First-principles data

bare W(110), reaction [C8H20NSi]* + HfCl4 → Cl* + [C8H20NSi]HfCl3* at a full inhibitor layer of (tert-butyl)(dimethylamino)dimethylsilane (bound by SiMe2(tBu)(NMe2) → SiC8H20N* + ½ H2; 2.0 per nm²), 1.48 nm² cell by r²SCAN+rVV10 (remark: an unconfirmed saddle) => Bader charge of the reacting W atom at the transition state 0.23 e, Bader charge of the reacting N atom at the transition state -1.47 e, Bader charge of the reacting Hf atom at the transition state 2.35 e, Bader charge of the reacting Cl atom at the transition state -0.70 e